Crystal	Space group	Method	Volume per atom [Å^3/atom]
cubic InTa$_{3}$B	Pm$\bar{3}$m	GGA-PBEsol	17
rhombohedral Al$_{3}$Sc$_{4}$N$_{7}$	R3m	PET-OMat-S (machine-learned potential)	10